DFT results

Calculations on the decomposition of surface-bound CH3I to surface-bound CH3 and iodine adatom on Ni(111) with optB88-vdW//rev-vdW-DF2 (remark: the same calculation in rev-vdW-DF2 missed its lab check) yield a forward activation barrier from the adsorbed reactant of 0.51 eV and an apparent activation barrier, referenced to the gas-phase reactant of -0.45 eV.